DFT results

Crystal & Symmetry & System & Functional & Result \\
\hline
monoclinic hafnium titanium carbide (Hf2Ti6C5) & Cm, #8 & molybdenum on the hafnium site (4-fold site), 1 in 4 & r2SCAN & lattice parameter along the a axis 10.68 Å; length of lattice vector b 6.183 Å; c 6.128 Å; average distance from the impurity site to the 4 nearest atoms 2.158 Å; relative change in volume per atom -2.110 % \\
D022 vanadium trialuminide & - & iron on the vanadium site, 11.1% Fe & PBEsol & lattice parameter along the a axis 3.744 Å; c 8.192 Å; average distance from the impurity site to the 12 nearest atoms 2.722 Å; relative change in volume per atom -0.473 % \\